Relaxed structures from a DFT study of Te on Sb's site at the Sb core of the 30° Shockley partial in GaSb (F-43m)

They can include metastable forms and reference structures, such as a clean host or a free molecule. Learned potentials proposed many of the starting structures, and made any amorphous part.

The defect in the dipole's cell (Ga288Sb287Te, charge +1), relaxed in r2SCAN:
576
Lattice="23.1983 -21.2788 1.0439 21.9976 21.2788 -0.9209 0 0 17.3492" pbc="T T T"
Sb 13.518 10.175 -0.389
Ga 16.041 11.049 -0.252
Ga 31.081 11.096 -0.321
Sb 18.601 6.634 -0.201
Sb 26.132 6.632 -0.169
Ga 21.111 7.51 -0.168
Ga 28.627 7.518 -0.226
Sb 21.086 10.168 -0.183
Sb 28.598 10.174 -0.233
Ga 23.592 11.051 -0.179
Sb 16.069 13.714 -0.221
Ga 26.101 14.601 -0.175
Ga 18.662 3.977 -0.129
Ga 26.203 3.977 -0.108
Sb 23.599 13.71 -0.141
Ga 18.59 14.592 -0.15
Sb 18.657 17.252 -0.055
Sb 26.142 17.257 -0.09
Ga 16.363 0.439 0.038
Ga 21.177 18.152 -0.031
Ga 23.83 0.433 0.051
Sb 13.895 -0.462 0.167
Ga 14.013 -3.116 0.281
Ga 29.069 -3.097 0.266
Sb 31.696 -7.509 0.435
Sb 34.227 -3.882 0.435
Ga 11.586 -6.69 0.467
Ga 34.212 -6.57 0.536
Sb 11.562 -4.055 0.513
Sb 9.083 -7.547 0.634
Ga 6.638 -3.113 0.782
Ga 36.771 -3.042 0.931
Sb 6.77 -0.456 1.019
Ga 4.303 0.454 1.022
Sb 44.582 -0.46 1.196
Ga 42.109 0.446 1.262
Sb 4.584 3.105 1.309
Sb 36.933 -0.397 1.419
Ga 7.149 3.946 1.391
Sb 7.195 6.62 1.486
Ga 37.318 4.057 1.627
Sb 37.358 6.696 1.663
Ga 9.726 7.488 1.693
Sb 34.834 3.219 1.829
Ga 32.363 7.579 1.797
Sb 32.341 10.22 1.819
Ga 12.257 11.09 1.753
Sb 10.191 -0.605 1.884
Sb 12.349 3.016 1.855
Sb 14.806 6.626 1.863
Sb 29.889 6.644 1.933
Sb 17.309 10.172 1.931
Ga 27.34 11.047 1.944
Ga 14.846 3.962 1.953
Ga 29.95 3.986 2.004
Sb 22.371 6.625 2.01
Ga 17.322 7.51 1.953
Ga 24.872 7.507 2
Sb 24.842 10.163 1.987
Ga 19.823 11.051 1.982
Sb 19.841 13.712 2.022
Sb 27.335 13.699 1.979
Ga 22.352 14.598 2.037
Sb 32.522 -0.438 2.13
Sb 19.935 3.09 2.063
Sb 27.465 3.092 2.063
Ga 22.438 3.969 2.074
Sb 22.409 17.258 2.131
Ga 24.918 18.16 2.104
Sb 25.133 -0.453 2.208
Ga 20.066 0.437 2.225
Ga 27.626 0.436 2.166
Sb 17.57 -0.446 2.259
Ga 12.55 0.379 2.312
Sb 20.264 -18.167 2.39
Ga 22.768 -17.268 2.354
Sb 22.841 -14.612 2.438
Ga 25.352 -13.727 2.45
Ga 22.836 -6.642 2.441
Sb 22.773 -3.986 2.367
Ga 17.736 -3.099 2.385
Ga 25.277 -3.108 2.373
Ga 17.853 -13.706 2.499
Sb 17.858 -11.055 2.521
Sb 25.377 -11.068 2.479
Ga 20.357 -10.176 2.476
Ga 27.894 -10.193 2.526
Sb 20.333 -7.521 2.453
Sb 27.884 -7.532 2.495
Ga 15.305 -6.642 2.525
Sb 15.25 -3.989 2.465
Sb 30.356 -3.983 2.477
Ga 32.864 -3.056 2.531
Ga 12.84 -10.176 2.642
Ga 30.399 -6.644 2.577
Sb 32.945 -11.108 2.687
Sb 12.811 -7.525 2.652
Sb 35.477 -7.507 2.74
Ga 10.304 -3.081 2.681
Ga 34.808 0.707 2.668
Ga 7.829 -6.694 2.829
Sb 7.855 -4.059 2.903
Ga 38.008 -6.659 2.981
Sb 38.063 -3.996 3.074
Ga 40.609 -3.131 3.164
Sb 3.08 -0.449 3.2
Ga 8.202 0.42 3.214
Ga 0.598 0.453 3.282
Sb 40.881 -0.476 3.412
Ga 38.414 0.391 3.52
Sb 8.416 3.069 3.586
Sb 38.54 3.082 3.739
Ga 36.111 7.577 3.841
Ga 10.981 3.886 3.929
Sb 10.996 6.575 3.901
Ga 33.629 4.177 3.987
Sb 33.591 6.785 3.978
Ga 13.513 7.498 4.005
Sb 13.517 10.177 3.951
Ga 31.094 11.063 4.018
Sb 18.593 6.626 4.137
Ga 28.634 7.522 4.108
Sb 28.598 10.174 4.103
Ga 16.038 11.057 4.087
Sb 16.059 13.725 4.121
Sb 16.144 3.082 4.159
Sb 31.211 3.094 4.156
Ga 18.655 3.967 4.213
Ga 26.203 3.97 4.227
Sb 26.139 6.627 4.165
Ga 21.104 7.505 4.17
Sb 21.083 10.165 4.153
Ga 23.589 11.048 4.158
Sb 23.6 13.708 4.196
Ga 18.582 14.595 4.193
Ga 26.103 14.597 4.164
Ga 31.281 0.411 4.308
Sb 23.711 3.087 4.252
Sb 18.64 17.256 4.295
Sb 26.148 17.257 4.252
Ga 21.159 18.153 4.31
Sb 28.811 -0.455 4.388
Sb 21.379 -0.45 4.38
Ga 16.277 0.432 4.421
Ga 23.87 0.433 4.364
Sb 24.008 -18.162 4.516
Ga 26.534 -17.268 4.526
Sb 19.013 -3.988 4.548
Ga 21.506 -3.104 4.522
Sb 13.78 -0.475 4.534
Ga 19.022 -17.273 4.573
Sb 19.09 -14.615 4.649
Sb 26.606 -14.61 4.62
Ga 21.59 -13.726 4.613
Sb 21.608 -11.067 4.641
Ga 24.115 -10.186 4.642
Sb 24.097 -7.528 4.618
Ga 26.608 -6.654 4.648
Ga 19.075 -6.642 4.62
Sb 26.55 -3.997 4.564
Ga 13.996 -3.119 4.646
Ga 29.056 -3.102 4.608
Ga 29.134 -13.739 4.684
Sb 29.164 -11.07 4.707
Ga 16.605 -10.175 4.696
Sb 16.579 -7.526 4.676
Sb 14.112 -11.064 4.777
Ga 31.689 -10.186 4.828
Sb 31.701 -7.507 4.771
Ga 11.548 -6.635 4.838
Sb 34.246 -3.884 4.768
Ga 34.22 -6.571 4.87
Sb 11.509 -3.975 4.858
Sb 9.075 -7.57 4.975
Ga 6.657 -3.14 5.107
Ga 36.813 -3.085 5.246
Ga 34.893 0.702 5.181
Sb 6.843 -0.475 5.301
Ga 4.371 0.46 5.369
Sb 44.518 -0.457 5.551
Ga 42.035 0.447 5.64
Sb 4.59 3.117 5.649
Sb 37.174 -0.467 5.702
Ga 7.134 3.998 5.724
Sb 7.19 6.655 5.827
Ga 37.343 4.062 5.915
Sb 37.367 6.699 5.985
Ga 9.726 7.499 6.029
Sb 34.873 3.2 6.078
Ga 12.256 11.095 6.091
Sb 12.311 3.018 6.188
Sb 14.794 6.612 6.204
Ga 32.356 7.578 6.183
Sb 32.341 10.213 6.182
Ga 14.836 3.942 6.291
Ga 29.941 3.986 6.304
Sb 22.374 6.625 6.344
Sb 29.881 6.642 6.272
Ga 17.314 7.5 6.29
Ga 24.875 7.503 6.332
Sb 17.304 10.164 6.265
Sb 24.839 10.159 6.323
Ga 19.82 11.042 6.319
Ga 27.338 11.037 6.284
Sb 27.326 13.688 6.322
Sb 32.744 -0.381 6.413
Sb 19.946 3.089 6.396
Sb 27.458 3.089 6.403
Ga 22.446 3.969 6.41
Sb 19.84 13.703 6.356
Ga 22.349 14.593 6.371
Ga 24.908 18.157 6.435
Sb 17.645 -0.458 6.546
Ga 20.123 0.438 6.532
Ga 27.577 0.434 6.544
Sb 22.404 17.252 6.462
Sb 25.099 -0.458 6.565
Sb 20.251 -18.166 6.731
Ga 22.76 -17.266 6.693
Sb 22.771 -3.99 6.703
Ga 17.758 -3.111 6.712
Ga 25.273 -3.112 6.711
Sb 22.835 -14.609 6.777
Ga 17.86 -13.705 6.827
Ga 25.348 -13.721 6.787
Sb 25.378 -11.062 6.816
Ga 20.359 -10.177 6.813
Sb 20.333 -7.524 6.791
Sb 27.893 -7.522 6.832
Ga 22.835 -6.645 6.779
Sb 15.279 -4.016 6.788
Sb 30.379 -3.96 6.809
Ga 12.555 0.407 6.752
Sb 17.86 -11.056 6.855
Ga 27.897 -10.186 6.865
Sb 12.841 -7.584 6.943
Ga 15.324 -6.667 6.854
Ga 30.412 -6.627 6.911
Ga 32.893 -3.018 6.853
Sb 32.945 -11.1 7.026
Ga 12.853 -10.222 6.958
Sb 35.472 -7.503 7.082
Ga 10.309 -3.252 7.134
Ga 7.821 -6.718 7.167
Ga 38 -6.654 7.331
Sb 7.817 -4.08 7.262
Sb 38.043 -3.989 7.44
Ga 40.583 -3.116 7.513
Sb 3.071 -0.45 7.503
Ga 7.923 0.472 7.548
Ga 0.605 0.459 7.583
Sb 10.283 -0.668 7.781
Sb 40.76 -0.451 7.799
Sb 8.388 3.087 7.911
Ga 38.272 0.485 7.951
Sb 38.508 3.145 8.089
Sb 10.984 6.576 8.239
Ga 36.116 7.553 8.178
Ga 10.976 3.888 8.278
Ga 33.643 4.008 8.301
Sb 33.627 6.664 8.305
Ga 13.507 7.495 8.343
Sb 13.515 10.174 8.287
Ga 28.625 7.507 8.449
Sb 28.593 10.159 8.442
Ga 16.039 11.047 8.423
Ga 31.077 11.069 8.358
Sb 16.168 3.082 8.49
Sb 31.176 3.119 8.484
Ga 18.67 3.977 8.544
Sb 18.602 6.633 8.473
Sb 26.13 6.626 8.505
Ga 21.112 7.509 8.506
Sb 21.083 10.166 8.492
Ga 23.589 11.046 8.496
Sb 16.065 13.713 8.454
Sb 23.591 13.705 8.535
Ga 18.586 14.591 8.525
Ga 26.091 14.591 8.503
Ga 31.404 0.476 8.556
Sb 23.712 3.085 8.591
Ga 26.204 3.972 8.566
Sb 26.118 17.248 8.59
Sb 18.649 17.252 8.619
Ga 21.166 18.152 8.643
Sb 21.36 -0.454 8.73
Sb 28.911 -0.447 8.687
Ga 16.457 0.442 8.718
Ga 23.844 0.43 8.717
Sb 14.011 -0.488 8.807
Sb 24.005 -18.159 8.851
Ga 19.016 -17.267 8.917
Ga 26.528 -17.262 8.862
Sb 19.017 -3.995 8.887
Sb 26.558 -3.988 8.9
Ga 21.509 -3.107 8.861
Ga 29.069 -3.098 8.939
Sb 19.082 -14.609 8.99
Sb 26.603 -14.605 8.956
Ga 21.586 -13.724 8.952
Ga 29.13 -13.732 9.032
Sb 21.609 -11.065 8.98
Ga 16.603 -10.193 9.035
Ga 24.116 -10.183 8.981
Sb 16.58 -7.542 9.017
Sb 24.102 -7.524 8.956
Ga 19.073 -6.65 8.959
Ga 26.614 -6.648 8.985
Ga 14.039 -3.151 8.965
Sb 14.107 -11.082 9.118
Sb 29.161 -11.066 9.051
Sb 31.695 -7.504 9.112
Sb 34.227 -3.88 9.11
Ga 31.686 -10.183 9.168
Ga 11.613 -6.827 9.159
Ga 34.212 -6.567 9.211
Sb 11.626 -4.215 9.172
Sb 9.079 -7.578 9.311
Ga 6.609 -3.127 9.449
Ga 36.772 -3.04 9.604
Sb 6.641 -0.454 9.649
Ga 4.205 0.481 9.732
Sb 44.563 -0.459 9.864
Ga 42.095 0.449 9.933
Sb 4.566 3.121 9.992
Sb 36.935 -0.395 10.092
Ga 7.128 3.978 10.078
Sb 7.183 6.642 10.171
Ga 37.318 4.056 10.302
Sb 37.357 6.695 10.34
Ga 9.72 7.493 10.373
Ga 12.256 11.091 10.428
Sb 12.362 3.038 10.506
Sb 34.833 3.218 10.505
Sb 14.811 6.629 10.536
Ga 32.363 7.566 10.473
Sb 32.344 10.203 10.497
Ga 14.869 3.967 10.621
Sb 29.888 6.636 10.609
Ga 17.327 7.512 10.627
Sb 17.309 10.172 10.605
Ga 27.341 11.042 10.618
Sb 10.359 -0.682 10.727
Sb 19.948 3.091 10.735
Sb 27.464 3.089 10.739
Ga 22.447 3.971 10.747
Ga 29.949 3.98 10.68
Sb 22.375 6.627 10.683
Ga 24.875 7.506 10.674
Sb 24.842 10.162 10.661
Ga 19.823 11.05 10.658
Sb 19.836 13.71 10.698
Sb 27.334 13.693 10.652
Ga 22.345 14.595 10.713
Sb 32.521 -0.438 10.806
Ga 27.625 0.434 10.843
Sb 22.392 17.254 10.806
Ga 24.896 18.154 10.78
Sb 17.653 -0.457 10.922
Sb 25.133 -0.454 10.885
Ga 12.739 0.428 10.925
Ga 20.126 0.44 10.895
Ga 22.761 -17.264 11.03
Sb 22.776 -3.987 11.043
Ga 25.279 -3.109 11.049
Sb 20.257 -18.165 11.065
Sb 22.836 -14.608 11.114
Ga 25.348 -13.724 11.126
Sb 20.336 -7.524 11.13
Ga 22.838 -6.644 11.116
Sb 15.292 -4.021 11.13
Ga 17.77 -3.112 11.053
Ga 17.853 -13.709 11.175
Sb 17.859 -11.059 11.198
Sb 25.373 -11.065 11.155
Ga 20.358 -10.178 11.151
Ga 27.891 -10.191 11.208
Sb 27.882 -7.53 11.174
Ga 15.33 -6.673 11.194
Sb 30.354 -3.981 11.153
Ga 32.863 -3.055 11.206
Ga 12.863 -10.248 11.318
Sb 12.859 -7.617 11.326
Ga 30.397 -6.642 11.254
Ga 10.349 -3.279 11.289
Ga 34.809 0.706 11.342
Sb 32.943 -11.103 11.364
Sb 35.475 -7.506 11.415
Ga 7.83 -6.705 11.498
Sb 7.842 -4.063 11.566
Ga 38.006 -6.659 11.656
Sb 38.061 -3.996 11.749
Ga 8.083 0.423 11.732
Ga 40.606 -3.13 11.841
Sb 3.01 -0.455 11.888
Ga 0.546 0.459 11.963
Sb 40.878 -0.475 12.089
Ga 38.412 0.392 12.198
Sb 8.438 3.046 12.229
Sb 38.537 3.084 12.418
Ga 36.115 7.566 12.529
Ga 11.006 3.872 12.605
Sb 10.996 6.564 12.571
Sb 13.516 10.174 12.624
Ga 33.629 4.174 12.665
Sb 33.592 6.782 12.657
Ga 13.514 7.494 12.678
Ga 31.094 11.061 12.691
Sb 16.164 3.087 12.829
Sb 31.21 3.093 12.834
Sb 18.602 6.632 12.811
Sb 26.14 6.628 12.841
Ga 21.111 7.51 12.844
Ga 28.635 7.521 12.783
Sb 21.086 10.168 12.828
Sb 28.599 10.172 12.777
Ga 16.037 11.055 12.762
Ga 23.592 11.051 12.833
Sb 16.057 13.724 12.796
Ga 26.104 14.597 12.836
Sb 23.713 3.088 12.928
Ga 18.671 3.975 12.883
Ga 26.204 3.971 12.903
Sb 23.601 13.709 12.87
Ga 18.579 14.593 12.87
Sb 26.146 17.254 12.916
Ga 23.877 0.434 13.047
Ga 31.279 0.41 12.985
Sb 18.636 17.254 12.972
Ga 21.154 18.152 12.99
Sb 13.907 -0.481 13.14
Sb 28.808 -0.455 13.066
Sb 21.389 -0.449 13.071
Ga 16.374 0.441 13.058
Sb 23.995 -18.159 13.194
Ga 26.522 -17.261 13.21
Sb 19.022 -3.99 13.231
Sb 26.547 -3.995 13.243
Ga 21.513 -3.103 13.201
Ga 19.018 -17.272 13.251
Sb 19.087 -14.614 13.328
Sb 26.599 -14.605 13.299
Ga 21.587 -13.724 13.291
Sb 21.605 -11.066 13.32
Ga 24.112 -10.185 13.32
Sb 24.095 -7.527 13.297
Ga 26.606 -6.652 13.327
Ga 19.08 -6.645 13.299
Ga 14.032 -3.137 13.288
Ga 29.055 -3.101 13.285
Ga 29.13 -13.742 13.378
Sb 29.163 -11.073 13.39
Ga 16.609 -10.18 13.377
Sb 16.586 -7.531 13.362
Sb 31.7 -7.507 13.447
Sb 34.245 -3.884 13.444
Sb 14.12 -11.079 13.475
Ga 31.687 -10.186 13.507
Ga 11.586 -6.721 13.48
Ga 34.219 -6.571 13.545
Sb 11.574 -4.08 13.473
Sb 9.084 -7.572 13.643
Ga 6.646 -3.121 13.766
Ga 36.812 -3.085 13.923
Sb 6.808 -0.458 13.921
Ga 34.893 0.701 13.86
Ga 4.335 0.461 14.02
Sb 44.503 -0.458 14.241
Ga 42.024 0.447 14.324
Sb 4.591 3.11 14.32
Sb 37.174 -0.468 14.38
Ga 7.16 3.936 14.408
Sb 7.2 6.613 14.501
Ga 37.343 4.062 14.598
Sb 37.367 6.699 14.674
Ga 9.729 7.484 14.705
Sb 34.873 3.2 14.756
Ga 12.255 11.09 14.766
Sb 12.342 3.02 14.857
Sb 14.803 6.618 14.875
Sb 29.882 6.646 14.949
Ga 32.357 7.584 14.859
Sb 17.308 10.167 14.939
Sb 32.342 10.221 14.858
Te 10.258 -0.653 15.024
Ga 14.855 3.952 14.963
Ga 29.941 3.989 14.98
Sb 22.378 6.63 15.019
Ga 17.32 7.505 14.963
Ga 24.879 7.511 15.007
Sb 24.847 10.167 14.997
Ga 19.823 11.045 14.994
Ga 27.346 11.052 14.956
Sb 19.843 13.705 15.031
Sb 27.341 13.706 14.991
Ga 22.352 14.594 15.046
Sb 32.743 -0.382 15.089
Sb 19.946 3.094 15.074
Sb 27.458 3.091 15.08
Ga 22.446 3.973 15.086
Sb 22.411 17.253 15.135
Ga 24.919 18.156 15.107
Sb 17.632 -0.45 15.241
Ga 20.115 0.442 15.218
Ga 27.576 0.436 15.225
Sb 25.097 -0.456 15.251
Ga 12.671 0.404 15.314
Sb 20.247 -18.166 15.409
Ga 22.755 -17.266 15.373
Sb 22.769 -3.987 15.387
Ga 17.755 -3.104 15.387
Ga 25.271 -3.109 15.391
Sb 22.833 -14.609 15.455
Ga 17.859 -13.703 15.508
Ga 25.345 -13.721 15.467
Sb 17.859 -11.053 15.539
Sb 25.377 -11.061 15.493
Ga 20.357 -10.175 15.493
Ga 27.896 -10.185 15.544
Sb 20.331 -7.52 15.475
Sb 27.893 -7.522 15.509
Ga 15.321 -6.654 15.53
Ga 22.832 -6.643 15.459
Sb 15.273 -4.001 15.468
Sb 30.379 -3.96 15.484
Ga 32.893 -3.019 15.529
Ga 12.852 -10.207 15.648
Sb 12.837 -7.566 15.642
Ga 30.411 -6.628 15.587
Sb 32.945 -11.111 15.7
Ga 10.342 -3.233 15.682
Sb 35.471 -7.507 15.756
Ga 7.838 -6.683 15.833
Sb 7.835 -4.036 15.915
Ga 37.999 -6.656 16.007
Sb 38.042 -3.991 16.117
Ga 40.583 -3.118 16.191
Sb 3.086 -0.455 16.176
Ga 8.058 0.398 16.198
Ga 0.617 0.456 16.262
Sb 40.759 -0.454 16.483
Ga 38.272 0.482 16.631
Sb 8.453 3.033 16.588
Sb 38.509 3.141 16.767
Sb 10.996 6.566 16.911
Ga 36.112 7.57 16.862
Ga 11.016 3.875 16.967
Ga 33.644 4.014 16.977
Sb 33.627 6.671 16.981
Ga 13.513 7.496 17.017
Ga 31.406 0.479 17.231
Sb 16.157 3.087 17.171
Sb 31.177 3.123 17.159
Sb 23.709 3.088 17.268
Sb 21.34 -0.449 17.42
Sb 28.913 -0.446 17.363
Sb 24.013 -18.161 17.523
Ga 26.538 -17.267 17.538
Ga 21.496 -3.103 17.54
Ga 19.016 -17.268 17.595
Sb 26.609 -14.61 17.629
Ga 21.586 -13.724 17.63
Sb 24.102 -7.524 17.632
Ga 19.063 -6.64 17.639
Sb 19 -3.984 17.572
Sb 26.559 -3.987 17.576
Sb 19.084 -14.61 17.667
Ga 29.14 -13.75 17.701
Sb 21.609 -11.065 17.657
Sb 29.166 -11.079 17.721
Ga 16.596 -10.177 17.714
Ga 24.116 -10.182 17.657
Sb 16.566 -7.524 17.702
Ga 26.614 -6.646 17.66
Sb 14.099 -11.059 17.81
Ga 31.687 -10.189 17.84
